Simulation summary

Within DFT (r2SCAN), NbTiBa2S6 (P-3m1) (remark: doubtful: the cell and its end members may not have kept one structure) is found to have a formation energy referenced to the P63/mmc phases of BaTiS3 and BaNbS3 of -20.64 meV/atom.